First-principles data

- monoclinic NiPd2Si4Ti (space group Pm): r²SCAN density of states N(E) averaged over approximately EF ± 0.4 eV 0.405 states/eV per atom
- TaTiN2 (space group P-6): GGA-PBE density of states N(E) averaged over approximately EF ± 0.4 eV 0.385 states/eV per atom
- Co10NiCu (space group P3m1), +1.6% biaxial strain in the (0001) plane: GGA-PBE (remark: doubtful) density of states N(E) averaged over approximately EF ± 0.4 eV 0.957 states/eV per atom, spin polarization near the Fermi level -62.66 %, strain-induced change in total energy 6.753 meV per atom
- PdS2 (space group Pbca): PBE+D3(BJ) density of states N(E) averaged over approximately EF ± 0.4 eV 0.197 states/eV per atom
- monoclinic Al8CoCu3 (space group C2): r²SCAN density of states N(E) averaged over approximately EF ± 0.4 eV 0.365 states/eV per atom
- Sb4AlGaN3P3 (space group P3m1): PW91 density of states N(E) averaged over approximately EF ± 0.4 eV 0.234 states/eV per atom
- TaV3O8 (space group Cmmm): GGA-PBE density of states N(E) averaged over approximately EF ± 0.4 eV 0.445 states/eV per atom, spin polarization near the Fermi level 96.61 %, largest on-site spin moment 1.382 μ_B
- monoclinic AsB3N2 (space group C2/m): rev-vdW-DF2 density of states N(E) averaged over approximately EF ± 0.4 eV 0.110 states/eV per atom
- orthorhombic InSb (space group Cmcm): r²SCAN density of states N(E) averaged over approximately EF ± 0.4 eV 0.377 states/eV per atom, ΔE relative to the B1 phase -15.91 meV per atom
- trigonal Ag5Au4Sn3 (space group P3m1), on the lattice of Ni4Ag5Sn3: GGA-PBE density of states N(E) averaged over approximately EF ± 0.4 eV 0.207 states/eV per atom
- hexagonal ordered NbS1.5Se0.5 (space group P-6m2), P-6m2 order with 15% unlike pairs: r²SCAN (remark: doubtful) density of states N(E) averaged over approximately EF ± 0.4 eV 0.676 states/eV per atom
- cubic Co3S4 (space group Fd-3m): r²SCAN density of states N(E) averaged over approximately EF ± 0.4 eV 0.642 states/eV per atom
- orthorhombic CdSnTe2 (space group Cmmm), +1.5% shear strain between [010] and [001]: GGA-PBE (remark: doubtful) density of states N(E) averaged over approximately EF ± 0.4 eV 0.215 states/eV per atom
- Ba3TaTi2O9 (space group P4/mmm), +2.25% shear strain between [100] and [001]: GGA-PBE (remark: doubtful) density of states N(E) averaged over approximately EF ± 0.4 eV 0.196 states/eV per atom
- tetragonal Bi6GaIn5 (space group P-4m2): PBE+D3(BJ) (remark: doubtful) density of states N(E) averaged over approximately EF ± 0.4 eV 0.278 states/eV per atom
- monoclinic NbO8Ta2V (space group Pm): r²SCAN (remark: doubtful: the average over energy may be far from the value at the Fermi level itself, and can even change the other way) density of states N(E) averaged over approximately EF ± 0.4 eV 0.337 states/eV per atom